Computed values

| formula | space group | functional | remark | result | measured |
|---|---|---|---|---|---|
| U2BeN | Cmcm | r²SCAN | the magnetic order is undecided | largest atomic magnetic moment 1.77 μ_B; saturation magnetisation μ_0M_s 0.00 T; unsigned degree of spin polarisation at EF 0.0 %; energy change from FM to the most stable non-FM ordering -1 meV per magnetic atom | - |
| CsTiO2 | P1 | HSE06 | - | largest atomic magnetic moment 0.76 μ_B; saturation magnetisation μ_0M_s 0.00 T | - |
| BeUN2 | Cmcm | r²SCAN | - | largest atomic magnetic moment 1.47 μ_B; saturation magnetisation μ_0M_s 0.00 T; unsigned degree of spin polarisation at EF 0.0 %; energy change from FM to the most stable non-FM ordering -20 meV per magnetic atom | - |
| Pb2MnWO6 | R3 | r2SCAN+U | - | largest atomic magnetic moment 4.17 μ_B; saturation magnetisation μ_0M_s 0.00 T; energy change from FM to the most stable non-FM ordering -5 meV per magnetic atom | - |
| KGdGeS4 | P2_1 | r2SCAN+rVV10 | the magnetic order is undecided | largest atomic magnetic moment 6.98 μ_B; saturation magnetisation μ_0M_s 0.00 T; energy change from FM to the most stable non-FM ordering 0.0 meV per magnetic atom | - |
| Co3TaMo4N8 | P6_3/mmc | r²SCAN | - | largest atomic magnetic moment 1.86 μ_B; saturation magnetisation μ_0M_s 0.00 T; energy change from FM to the most stable non-FM ordering -46.8 meV per magnetic atom | - |
| AuCrF5 | C2/c | r2SCAN+U | - | largest atomic magnetic moment 2.35 μ_B; saturation magnetisation μ_0M_s 0.00 T; energy change from FM to the most stable non-FM ordering -34 meV per magnetic atom | - |
| NiMn2O4 | Fdd2 | r2SCAN+U+rVV10 | - | largest atomic magnetic moment 3.31 μ_B; saturation magnetisation μ_0M_s 0.00 T; energy change from FM to the most stable non-FM ordering -61 meV per magnetic atom | NiMn2O4 (Fd-3m): saturation moment per atom = 0.0943 μB (cation distribution parameter y = 0.80) |